Calculated properties

GGA-PBEsol gives FePd3Co3Al (P-4m2) a density ρ of 9.525 g/cm3, an avg. NN distance rNN of 2.575 Å, a unit-cell parameter a of 3.737 Å, a c lattice constant of 7.227 Å and a mean bond length between the Co site and its 12 nearest neighbours of 2.605 Å.
GGA-PBE gives Ta2Nb3C2N3 (Amm2) (biaxially strained by +1% in the (001) plane) a density of states within about 0.2 eV of the Fermi energy of 0.508 states/eV per atom, a strain-induced change in total energy of 4.405 meV per atom and an average in-plane stress (σxx + σyy)/2 (tensile > 0) of 6.607 GPa.
SevenNet-0 (machine-learned potential) gives AuYSe2 (P3m1) (remark: doubtful: it relaxed to a cell whose proportions differ from the given one's by over 8%) a formation energy per atom of -1.09 eV/atom.
r²SCAN+D3(BJ) predicts that AlB3N3As (P3m1) (pressure: 2 GPa) has a density of states within about 0.2 eV of the Fermi energy of 0.197 states/eV per atom.
PET-OMat-S (machine-learned potential) predicts that YInGaP3 (C2/m) has a volume of 20.8 Å³/atom.
GGA-PBEsol predicts that Ni4GeSi3 (Pm) has a volume of 12.2 Å³/atom.
GGA-PBEsol gives CoSBr (Pmmn) (remark: doubtful: it includes the strain energy of another functional's geometry) a formation energy per atom of -0.56 eV/atom.
rVV10 predicts that CdI2-type magnesium iodide (P-3m1) has a computed minimum direct energy gap of 3.274 eV.